DFT results

formula  case  method  remark  diffusivity of surface scattering, 1 - p (0 if perfectly specular)  surface-scattering contribution to the resistivity–thickness product per surface, thick-film limit [μΩ cm nm]
fcc Al(111) roughened by a compact island of about half a monolayer of its own atoms  111 Å² surface cell  r²SCAN + Boltzmann transport  this method missed its lab check  0.938  8.88